First-principles data

Compound & Space group & System & Method & N(E) within ~0.4 eV of EF [states/eV per atom] \\
\hline
Hf3TiSe4Te4 & P3m1 & Ta substituting for Hf (next to 3 Se and 3 Te), 1 in 9 & rVV10 & 0.424 \\